Simulation summary

When the gas-phase reaction V(NMe2)4 → V(NMe2)3 + NMe2 is calculated with PBE0-D3(BJ), the reactant V-N distance to the leaving group is 1.859 Å, the total Wiberg-Mayer bond order to the leaving ligand is 0.93, the relaxed force constant of the cleaved bond, before cleavage is 319 N/m, the net charge on the dissociating ligand in the undissociated reactant from Bader analysis is -0.49 e and the electronic bond dissociation energy without fragment relaxation is 314 kJ mol⁻¹.